Calculated properties

compound	symmetry	case	theory	remark	result
InGaSe$_2$	-	2D sheet	LDA	doubtful	ionisation energy 6.04 eV
Ca$_2$ZnGe$_3$H$_2$	Pm, monoclinic	-	PET-OMat-S (machine-learned potential)	-	lowest zone-center optical phonon frequency (negative if imaginary) 73.51 cm⁻¹